Simulation summary

With r2SCAN+rVV10, we obtain for the reaction [C2H5O]* + Hf(NMe2)4 → NMe2* + [C2H5O]Hf(NMe2)3 (Hf(NMe2)4 = tetrakis(dimethylamido)hafnium) at a full inhibitor layer of ethanol (bound by EtOH + OH* → C2H5O* + H2O; 4.7 per nm²) on amorphous Ta2O5 surface with an OH density of 4.7 nm⁻² (A = 1.27 nm² per cell) (remark: not checked against measurements; from a constrained structure, not a true saddle; one patch of a glass that a learned potential made; the products lie above the transition state; the slab has a lower form) a transition-state energy (relative to the separated reactants) of -0.49 eV. With LAK on r2SCAN geometries, we obtain for an O atom (bonded to 3 Ga; 3.17 Å from the defect) at interstitial H (charge -1; as H on metal; nearest metals Zn at 1.7 Å, In at 1.9 Å, Zn at 2.7 Å, In at 2.9 Å and Ga at 3.3 Å) in amorphous InGaZnO4 (remark: such values missed their lab check; a learned potential made the glass; usually not the lowest form at this charge; includes a lasting rearrangement of the glass) a quadrupole coupling C_Q of ¹⁷O of 4.51 MHz. Calculations on the vapor-phase elimination of atomic H from GeHBr3 to give GeBr3 with ωB97M-V//ωB97X-D3(BJ) (remark: not checked against measurements) yield a bond dissociation energy at 0 K of 3.13 eV. With PBE0-D3(BJ)/SMD//B3LYP-D4, we obtain for the aqueous-phase reaction between H2O and SiF3(OP(O)(OH)2) producing H3PO4 and SiF3(OH) (non-ionized species at 1 mol·L⁻¹ in pure water, solvent not modeled explicitly) (remark: checked against only a few measurements) a Gibbs energy of reaction at 25 °C of -24.0 kJ/mol. Calculations on the gas-phase reaction Ba(dmae)2 → Ba(dmae) + dmae (dmae: 2-dimethylaminoethoxo) with a collision-limit estimate on r2SCAN-D4//PBE0-D3(BJ) (remark: not checked against measurements) yield a log10 of an upper bound on the high-pressure rate constant in s⁻¹ (200 °C) of -22.1, a log10 of an upper bound on the high-pressure rate constant in s⁻¹ (300 °C) of -14.5 and a log10 of an upper bound on the high-pressure rate constant in s⁻¹ (400 °C) of -9.2. Calculations on the reaction Ta((CH3)3CNH)(NH)* + H* → Ta(NH)* + (CH3)3CNH2* on N-terminated ε-TaN(10-11) with optB88-vdW//rev-vdW-DF2 (remark: this method puts whole depositions too far uphill) yield a reaction energy (each species adsorbed separately) of 1.10 eV. With r2SCAN-D4//ωB97X-D3(BJ), we obtain for gaseous MnCl(CO)5⁺ (doublet, cation of: pentacarbonylchloromanganese) (remark: a ground state's spin is unsure) an electronic energy of the sextet relative to the doublet of 1.46 eV. With hybrid DFT (HSE06), we obtain for a silicon dangling bond with three carbon back bonds near the interface between SiO2 and the polar surfaces of 4H-SiC (0.8 Å into the 4H-SiC from interface 1, the Si face, (0001), of 4H-SiC against SiO2, total charge 0, reaction: Si• + NH3 → Si-NH2 + H) (remark: one path at one site in one model; an end point may not be fully relaxed; more than one step, with one saddle converged; not checked against measurements) a reverse barrier of 0.36 eV. With PBE0-D3(BJ)//ωB97X-D3(BJ), we obtain for the reaction Zn(OH)2(g) + e⁻ → Zn(OH)⁺(g) + OH(g) + 2e⁻ (remark: not checked against measurements) a thermochemical threshold energy at 0 K of 12.77 eV. With ωB97M-V//ωB97X-D3(BJ), we obtain for the gas-phase dissociation GeMe2(iPr)⁺ → GeMe2⁺ + iPr (remark: not checked against measurements) a dissociation energy at 0 K of 3.41 eV. With PBEsol on r2SCAN geometries, we obtain for slip by 1/2[1-10] on the (111) plane in cubic InAs (indium arsenide) (space group F-43m, no. 216) (shuffle plane, 3% compression along the slip-plane normal, work done against that constant stress included) (remark: not checked against measurements) a unstable stacking fault energy (relaxed only along the normal) of 724 mJ/m². Calculations on interstitial hydrogen in an a-HfO2 stack contacted on both sides by Ti3AlC(001) electrodes (0.9 Å from the outermost atomic plane of the electrode at interface 1, 7.2×10¹³ cm⁻²) with LAK (remark: one site in one model; not checked against measurements) yield a formation energy at the electrode's Fermi level (against H2 molecules) of -0.35 eV. Calculations on the gas-phase reaction AuMe(NH3) → AuMe + NH3 with a collision-limit estimate on PBE0-D3(BJ) (remark: not checked against measurements) yield a log10 of an upper bound on the high-pressure rate constant in s⁻¹ (200 °C) of 3.6, a log10 of an upper bound on the high-pressure rate constant in s⁻¹ (300 °C) of 5.9 and a log10 of an upper bound on the high-pressure rate constant in s⁻¹ (400 °C) of 7.6. Calculations on the gas-phase dissociation Cu(OMe) → Cu + OCH3 with r2SCAN-D4//ωB97X-D3(BJ) (remark: not checked against measurements) yield a bond dissociation energy at 0 K of 2.45 eV. Calculations on a C atom (in C5H11O2; bonded to 4 C) of reacted tBuCOOH (turned into C5H11O2 (with H from the slab, on Si)) on Si0.5Ge0.5(100)-(2×1), with one H on each dimer atom (coverage 0.82 per nm²) with r2SCAN ΔSCF on r2SCAN+rVV10 geometries (remark: not checked against measurements; one random arrangement of the alloy; other products may be lower) yield a core-level C 1s binding-energy shift (relative to C bonded to 4 C in gaseous tBuCOOH) of -1.37 eV, an initial-state part of the C 1s shift (relative to C bonded to 4 C in gaseous tBuCOOH) of -0.03 eV and a final-state (screening) part of the C 1s shift (relative to C bonded to 4 C in gaseous tBuCOOH) of -1.34 eV. With hybrid DFT (HSE06), we obtain for a palladium atom occupying a silicon lattice site (Pd_Si) in quartz (silica) (space group P3221, no. 154) (total magnetization (μB): 1 for q = -1, 0 for q = -2, metastable minimum for q = -1) (remark: a lower state was found; such barriers missed their lab check, and real ones can be far lower) a classical capture barrier from the configuration-coordinate curves (electron capture at charge -1) of 0.88 eV and a Marcus capture barrier (electron capture at charge -1) of 0.58 eV. With r2SCAN+rVV10, we obtain for the reaction O-H* + Hf(NMe2)4 → O-Hf(NMe2)3* + HNMe2 (Hf(NMe2)4 = tetrakis(dimethylamido)hafnium) at a full inhibitor layer of (dimethylamino)trimethylsilane (bound by SiMe3(NMe2) + H* → SiC3H9* + C2H7N; 2.7 per nm²) on amorphous Al2O3 surface with an OH density of 7.2 nm⁻² (A = 1.11 nm² per cell) (remark: not checked against measurements; one patch of a glass that a learned potential made; the slab has a lower form) a transition-state energy (relative to the separated reactants) of 1.15 eV, an activation barrier (from the adsorbed state) of 1.95 eV, a reaction energy (from the separated reactants to the adsorbed products) of 0.66 eV and a reaction energy (from the separated reactants to the separated products) of 0.79 eV. Calculations on the dissociation of gaseous IrF3(NH2)⁻ into IrF3⁻ and NH2 with ωB97M-V//ωB97X-D3(BJ) (remark: not checked against measurements; a ground state's spin is unsure) yield a dissociation energy at 0 K of 3.55 eV. Calculations on the gas-phase reaction Mg(iPr-amd)2 + NH3 → Mg(NH2)(iPr-amd) + HiPr-amd (iPr-amd: N,N'-diisopropylacetamidinato) with PBE0-D3(BJ) yield a magnitude of the transition state's imaginary frequency of 924 cm-1, a N-H distance in the transition state (breaking bond) of 1.340 Å, a Mg-N distance in the transition state (breaking bond) of 3.113 Å, a N-H distance in the transition state (forming bond) of 1.243 Å and a Mg-N distance in the transition state (forming bond) of 2.037 Å. Calculations on the gas-phase dissociative electron attachment e⁻ + SnF(NH2)2 → SnF(NH2)⁻ + NH2 with B2GP-PLYP-D3(BJ)//ωB97X-D3(BJ) (remark: not checked against measurements) yield a thermochemical threshold energy at 0 K of 0.54 eV. With HSE06 on r2SCAN+rVV10 geometries, we obtain for a stack of α-In2Se3 (fourfold side down), α-In2Se3 (fourfold side down) and α-In2Se3 (fourfold side up) (bottom to top) in AbBcA BcCaB CbAaC stacking (sites labeled bottom to top, uppercase for anions and lowercase for cations) (remark: not checked against measurements) a valence band maximum relative to the vacuum above (at 0.30 of the way from Γ to M) of -5.498 eV, a share of the valence band maximum on layer 1 from the bottom of 0.00 %, a share of the valence band maximum on layer 2 from the bottom of 53 %, a share of the valence band maximum on layer 3 from the bottom of 47 %, a conduction band minimum relative to the vacuum above (at Γ) of -5.327 eV and a share of the conduction band minimum on layer 1 from the bottom of 93 %. Calculations on the reaction AlCpCl* → AlCl* + (Cp)* on Al-terminated γ-TiAl(110) with harmonic transition-state theory on optB88-vdW//rev-vdW-DF2 (remark: the same calculation in rev-vdW-DF2 missed its lab check on barriers; the saddle has no imaginary mode on a rigid slab) yield a log10 of the forward rate constant in s⁻¹ (200 °C) of 8.4, a log10 of the forward rate constant in s⁻¹ (300 °C) of 9.2, a log10 of the forward rate constant in s⁻¹ (400 °C) of 9.7 and a log10 of the backward rate constant in s⁻¹ (300 °C, per site at unit coverages) of 10.5. Calculations on the attack of aqueous F⁻ that breaks the Si–Si bond of the SiGeSn cluster model Si(SiH3)(SnH3)(OH)-SiH3 (plus 3 explicit H2O, etchant conc. 1 M, proceeding associatively) with LC-ωPBE-D3(BJ)/SMD//B3LYP-D4 (remark: this method missed its lab check; the change with temperature is unreliable) yield a log10 of the Eyring rate per bond in s⁻¹ (80 °C, 1 mol/L of etchant) of -2.1. With HSE06+D3(BJ)//r2SCAN+rVV10, we obtain for one Co adatom on Si(111):H (one H on each surface Si) (remark: the same calculation in r2SCAN+rVV10 missed its lab check on metal adatoms; the adatom is metastable, as it's lower once it enters or rearranges the surface; it lies within the top layers, so is no ordinary adatom) an adsorption energy from the free atom (negative if bound) of -2.126 eV.